crystal & symmetry & system & method & remark & result & observed \\
\hline
GaAuYCd & F-43m & - & WC & - & mean atomic volume 19.9 Å³ per atom & - \\
AlAuSr$_2$ & R3m & - & PBEsol & - & mean atomic volume 34.4 Å³ per atom & - \\
wurtzite MgTe & - & -1.5% isotropic strain within the (0001) plane & HSE06 & - & theoretical band gap 3.32 eV & unstrained MgTe (β, wurtzite, P63mc): band gap = 3.49 eV (direct) \\
Cu$_4$MnMgSi$_2$S$_8$ & Pm & - & AM05+U & - & total magnetic moment per atom 0.31 Bohr magnetons per atom & - \\
Mn$_3$Mg$_3$Se$_4$Te$_2$ & P3m1 & - & AM05+U+SOC & not the ground state & theoretical band gap 0.55 eV & - \\
TaNbCu3Ti3 & P4mm & - & HSE06 & - & theoretical band gap 0.00 eV & - \\
CaZn2SnSi & I-4m2 & - & PBEsol & - & theoretical band gap 0.00 eV & - \\
KCsO$_2$ & C2/c & - & PBEsol & - & ε(0) 8.6 & - \\
K2PtCl6-type TiRb$_2$Cl$_6$ & - & - & PBEsol+SOC & - & formation energy per atom -1.89 eV/atom & formation enthalpy = -1767 kJ/mol, or -2.035 eV/atom \\
V2Pd5Pt & I4/mmm & - & SevenNet-l3i5 (machine-learned potential) & not the ground state & formation energy per atom -0.28 eV/atom & - \\
PdZr$_2$Sb$_3$ & P-4m2 & - & r2SCAN+SOC & - & mean atomic volume 22.5 Å³ per atom & - \\
Cu$_5$Rh & Cmmm & applied [100]–[001] shear of +5.4% & PET-MAD-S 1.6 (machine-learned potential) & without LO-TO splitting & highest phonon wavenumber at q = 0 (without LO–TO splitting) 266 cm-1 & - \\
Ba3RaPd2O6 & C2 & - & r2SCAN+rVV10 & - & mean atomic volume 17.6 Å³ per atom & - \\
MgCN2 & R-3m & -1% biaxial strain in the (0001) plane & HSE06 & - & theoretical band gap 5.00 eV & - \\
HfZrSe2Te2 & P-3m1 & -0.5% biaxial strain in the (0001) plane & HSE12 & - & theoretical band gap 0.00 eV & - \\
Pt$_2$RhGe$_2$ & P-3m1 & - & r²SCAN & - & electronic density of states near the Fermi level (within about 0.2 eV) 0.520 states/eV per atom & - \\